Cd on In's site next to interstitial H in zinc-blende InP (F-43m) (charge 0, C3v symmetry, local vibrational mode: the highest of 3 found about its light atoms, mainly a stretch of P-H) was studied in DFT-r2SCAN, where its share of the mode's kinetic energy (on the defect's H) equals 0.97, its share of the mode's kinetic energy (on a P 1.41 Å from the defect's H) equals 0.03 and its angle of the motion from a ⟨111⟩ direction (for the defect's H) equals 0 degrees. Within DFT-r2SCAN, a F–P defect pair (F(i)–P(Si)) in 4H-SiC (4H polytype, charge 0, Cs symmetry, local vibrational mode: the highest of 2 found about its light atoms, mostly of atoms other than the defect's P and F, in a phonon gap) (remark: further local modes may be missing) is found to have a share of the mode's kinetic energy (on a C 1.85 Å from the defect's P, the higher in share of 2 such) of 0.31, a share of the mode's kinetic energy (on a C 1.85 Å from the defect's P, the lower in share of 2 such) of 0.20, a share of the mode's kinetic energy (on a C 2.29 Å from the defect's F) of 0.18, a share of the mode's kinetic energy (on the defect's P) of 0.07 and a share of the mode's kinetic energy (on a C 1.82 Å from the defect's P) of 0.04.